Simulation summary

A (010) film of AuAg4Sn (about 9 Å thick (on the ordered crystal's own axes)) was studied in DFT (LDA), where its density of states within about 0.2 eV of the Fermi level equals 0.358 states/eV per atom. Within DFT-PBEsol, a slab cut parallel to the (100) plane of PdAgF$_{4}$ (film thickness ca. 11 Å, Miller indices {110} in the underlying tetragonal lattice, Cl substitution at the outermost F positions) is found to have a density of states within about 0.2 eV of the Fermi level of 0.512 states/eV per atom. Within DFT (LDA), the (10$\bar{1}$0) surface plane of hexagonal ZrNi$_{2}$Sn (space group #194) (11.0 Å thick film) is found to have a density of states within about 0.2 eV of the Fermi level of 0.803 states/eV per atom. monoclinic Ni$_{7}$Cu$_{3}$ (space group #12) was studied in DFT (LDA), where its density of states within about 0.2 eV of the Fermi level equals 1.332 states/eV per atom, its spin polarisation near the Fermi level equals -56.36 % and its largest spin moment on one atom equals 0.449 μB. Within HISS, the (100) surface of CaNi2In2 (space group I4/mmm) (6.5 Å film) is found to have a density of states within about 0.2 eV of the Fermi level of 0.336 states/eV per atom. Within HISS, the (100) surface plane of tetragonal Lu$_{2}$Au$_{2}$In (space group #127) (3.9 Å thick film) (remark: doubtful) is found to have a density of states within about 0.2 eV of the Fermi level of 0.565 states/eV per atom. The (110) surface plane of orthorhombic Ni$_{5}$Ge (space group #67) (6.0 Å thick film) was studied in HSEsol, where its density of states within about 0.2 eV of the Fermi level equals 0.271 states/eV per atom, its spin polarisation near the Fermi level equals -13.13 % and its largest spin moment on one atom equals 0.973 μB. Within BLYP, orthorhombic La$_{2}$Rh$_{2}$Au (space group #65) is found to have a density of states within about 0.2 eV of the Fermi level of 0.651 states/eV per atom. tetragonal AuAgIn (space group #107) was studied in DFT-PBEsol, where its density of states within about 0.2 eV of the Fermi level equals 0.273 states/eV per atom. orthorhombic Au$_{2}$In$_{2}$Bi (space group #36) was studied in HISS, where its density of states within about 0.2 eV of the Fermi level equals 0.271 states/eV per atom. Within vdW-DF3-opt2, the (100) surface plane of tetragonal La$_{3}$Ni$_{2}$N$_{3}$P$_{2}$ (space group #139) (3.8 Å thick film) is found to have a density of states within about 0.2 eV of the Fermi level of 0.558 states/eV per atom. Within DFT-r2SCAN, the (100) surface plane of tetragonal InAl$_{8}$ (space group #139) (17.6 Å thick film) is found to have a density of states within about 0.2 eV of the Fermi level of 0.400 states/eV per atom. Within r²SCAN+D3(BJ)-ATM, the (010) surface plane of orthorhombic Rb$_{2}$TiF$_{5}$ (space group #71) (9.5 Å thick film) is found to have a density of states within about 0.2 eV of the Fermi level of 0.163 states/eV per atom, a spin polarisation near the Fermi level of 99.95 % and a largest spin moment on one atom of 0.964 μB. Within HSE12, the (010) surface plane of orthorhombic Pd$_{3}$Te$_{2}$ (space group #72) (21.9 Å thick film) is found to have a density of states within about 0.2 eV of the Fermi level of 0.445 states/eV per atom. A slab cut parallel to the (100) plane of YNi$_{2}$Zn$_{4}$ (≈10-Å-thick layer with the outermost Zn substituted by Mg, indices in the ordered crystal's lattice basis) was studied in DFT-HSE06, where its density of states within about 0.2 eV of the Fermi level equals 0.493 states/eV per atom. Within DFT-r2SCAN, the (110) surface plane of monoclinic Pd$_{4}$AuSn (space group #12) (14.2 Å thick film) is found to have a density of states within about 0.2 eV of the Fermi level of 0.419 states/eV per atom. A two-dimensional structure of orthorhombic NbMoSe$_{3}$Te (space group #31) (1 layer thick) was studied in rVV10, where its density of states within about 0.2 eV of the Fermi level equals 0.914 states/eV per atom. A slab cut parallel to the (110) plane of Pt$_{2}$Ag$_{3}$ (≈9-Å-thick layer, film plane {210} in the underlying cubic frame, outermost Ag exchanged for Au) was studied in rev-vdW-DF2, where its density of states within about 0.2 eV of the Fermi level equals 0.593 states/eV per atom. Within DFT-r2SCAN, tetragonal LaCoGeN (space group #129) is found to have a density of states within about 0.2 eV of the Fermi level of 0.454 states/eV per atom. Within DFT-HSE06, the (001) surface plane of orthorhombic Ti$_{2}$IrRh (space group #63) (8.5 Å thick film) is found to have a density of states within about 0.2 eV of the Fermi level of 0.540 states/eV per atom. Within r²SCAN+SOC, orthorhombic TaNb$_{2}$W$_{2}$Mo (space group #38) is found to have a density of states within about 0.2 eV of the Fermi level of 0.629 states/eV per atom. The (110) surface of RuCoNi (space group I4mm) (10.8 Å film) was studied in DFT-r2SCAN, where its density of states within about 0.2 eV of the Fermi level equals 0.947 states/eV per atom, its spin polarisation near the Fermi level equals -17.24 % and its largest spin moment on one atom equals 2.103 μB. The (101) surface plane of tetragonal Mg$_{2}$Pt (space group #140) (18.9 Å thick film) was studied in HSE12s (remark: doubtful), where its density of states within about 0.2 eV of the Fermi level equals 0.293 states/eV per atom. The (001) surface plane of tetragonal Fe$_{2}$Pt (space group #141) (16.9 Å thick film) was studied in EV93, where its density of states within about 0.2 eV of the Fermi level equals 0.845 states/eV per atom and its largest spin moment on one atom equals 2.987 μB.